Calculated properties

## TaPd9InGa (I4/mmm)
DFT (r2SCAN) results
density: 12.01 g/cm³
mean distance to the nearest neighbour: 2.750 Å
lattice constant a: 5.581 Å
lattice constant c: 23.50 Å
mean distance from Ga to its 12 nearest neighbours: 2.771 Å
mean distance from In to its 12 nearest neighbours: 2.799 Å

## La2Sc2Ge2N (I4/mmm), (100) surface, 10.9 Å film
DFT (r2SCAN) results
work function: 3.08 eV

## Ba$_{2}$MgAs$_{2}$ (barium magnesium arsenide) (Cmc2$_{1}$), Sr$_{Ba}$ (7-fold site), 1 in every 12 substituted
PET-OMat-S (machine-learned potential) results
substitution energy: -0.12 eV

## scheelite lutetium(III) phosphate (001), film thickness 8.2 Å
DFT (PBEsol) results
electron affinity: 2.34 eV

## Ca$_{2}$ScPd$_{4}$Ge$_{3}$ (calcium scandium palladium germanide) (P$\bar{4}$m2), Ge$_{Pd}^{×}$ (site 1 of 3), 30-site supercell
DFT (r2SCAN) results
mean outward shift of the defect site's first shell of neighbours: 0.059 Å
largest shift of a host atom: 0.063 Å

## Sc-Ni compound ScNi (Pm$\bar{3}$m)
hybrid DFT (HSE06) results
calculated band gap: 0.00 eV

## rock-salt YSe (Fm-3m), (001) surface, 11.4 Å film
WC results
remark: doubtful: it includes the strain energy of another functional's geometry
surface energy: 0.57 J/m²

## Rh-In compound Rh$_{2}$In$_{3}$, (0001) film, film thickness ~11 Å
PBEsol+DMFT results
largest lasting moment of a d shell in the paramagnet: 0.076 μB
largest instantaneous moment of a d shell: 1.135 μB
mass enhancement of the quasiparticles: 1.074

## AlB2-type ZrB2 (P6/mmm), Zn substituting for Zr, 1 in 8
r2SCAN+rVV10 results
substitution energy: 4.97 eV

## ZrPt$_{2}$Se$_{5}$Te (Cm), sheet, 3L
rVV10 results
cleavage energy: 0.43 J/m²

## cubic cadmium(II) telluride, Ni$_{Cd}$, 1 in every 16 substituted
DFT (r2SCAN) results
lattice constant a: 6.514 Å
mean distance from the doped site to its 4 nearest neighbours: 2.568 Å
change in volume per atom: -2.224 %

## Fe$_{2}$AlSi (iron aluminum silicide) (Pm$\bar{3}$m), Si$_{Al}^{×}$ (8-fold site), 32-site supercell
PBEsol+DMFT results
largest lasting moment of a d shell in the paramagnet: 0.213 μB
largest instantaneous moment of a d shell: 1.595 μB

## CaNiRuGe2 (I-4m2)
r2SCAN+rVV10 results
density of states within about 0.2 eV of the Fermi level: 0.335 states/eV per atom

## LaBiO$_{3}$ (lanthanum bismuth oxide) (P2$_{1}$/c), (010) surface, film thickness 6.3 Å
DFT (r2SCAN) results
surface energy: 0.38 J/m²

## Sr-Pt-In compound SrPtIn$_{4}$ (Cmcm), (110) surface, film thickness 4.4 Å
WC results
calculated band gap: 0.00 eV

## Sn$_{7}$Si$_{5}$ (tin silicide) (Pm), Sn$_{Si}^{×}$ (site 4 of 5), 24-site supercell
DFT (r2SCAN) results
mean outward shift of the defect site's first shell of neighbours: 0.146 Å
largest shift of a host atom: 0.170 Å

## Ca$_{2}$NbN$_{3}$ (calcium niobium nitride) (C2/c), (100) surface, film thickness 9.2 Å
hybrid DFT (HSE06) results
calculated band gap: 2.56 eV

## Zn5SeTe4 (Cm)
DFT (r2SCAN) results
lattice constant a: 14.12 Å
lattice constant b: 4.267 Å
lattice constant c: 10.43 Å

## ZrMoSe$_{3}$Te (P3m1), As$_{Se}$ (site 2 of 3), 1 in every 12 substituted
PET-OMAD-S (machine-learned potential) results
remark: doubtful: it includes the strain energy of another functional's geometry
substitution energy: 1.19 eV

## Hf5Si3 (P63/mcm), Be substituting for Si, 1 in 12
hybrid DFT (HSE06) results
density of states within about 0.4 eV of the Fermi level: 0.355 states/eV per atom

## Y2GeCl2 (R-3m), neutral Cl vacancy, 35-atom cell
rVV10 results
calculated gap between filled and empty levels: 0.000 eV

## Mn2GeI6 (P-31m), sheet, 2 layers
LDA+U results
remark: not the ground state
ionization potential: 6.02 eV

## L12 MnNi$_{3}$, Si$_{Ni}$, 1 in every 24 substituted
DFT (PBEsol) results
remark: doubtful
net spin moment of the cell: 35.92 μB

## Al2AsSb (Pmc21)
PET-MAD-S 1.6 (machine-learned potential) results
bulk modulus: 59 GPa

## Au-In-Bi compound Au$_{3}$In$_{2}$Bi (Cmcm), (010) surface, film thickness 3.8 Å
DFT (PBEsol) results
density of states within about 0.2 eV of the Fermi level: 0.460 states/eV per atom

## Y$_{2}$FePt$_{3}$Ge$_{4}$ (yttrium iron platinum germanide) (P$\bar{4}$m2), Ir$_{Pt}$ (4-fold site), 1 in every 12 substituted
DFT (r2SCAN) results
lattice constant a: 4.127 Å
lattice constant c: 10.40 Å
mean distance from the doped site to its 4 nearest neighbours: 2.411 Å
change in volume per atom: -0.143 %

## Ca$_{2}$IrInN (calcium iridium indium nitride) (P4/mmm), Mn$_{Ir}$, 1 in every 6 substituted
r2SCAN+rVV10 results
substitution energy: -0.15 eV

## La$_{2}$ScIr$_{4}$Sb$_{3}$ (lanthanum scandium iridium antimonide) (C222), Ag$_{Ir}$ (site 1 of 3), 1 in every 12 substituted
optB88-vdW results
density of states within about 0.4 eV of the Fermi level: 0.631 states/eV per atom

## Sr$_{2}$Zn$_{2}$GeSn (11$\bar{2}$0) (P$\bar{6}$m2), film thickness 6.7 Å
DFT (r2SCAN) results
density of states within about 0.2 eV of the Fermi level: 0.416 states/eV per atom

## Rb5Au3O2 (Pbam), (100) surface, 7.3 Å film
HISS results
calculated smallest direct gap: 2.363 eV

## scandium sesquiselenide (010) (P2$_{1}$/m), film thickness 9.5 Å
DFT (LDA) results
calculated smallest direct gap: 1.276 eV
experimental value: bulk Sc2Se3 (Fddd): band gap 2.13 eV

## Nb2SC MAX phase (P63/mmc), (11-20) surface, 4.9 Å film
DFT (r2SCAN) results
mean distance to the nearest neighbour: 2.230 Å
distance between the film's outermost nuclei: 3.902 Å
shortest distance between two atoms: 2.115 Å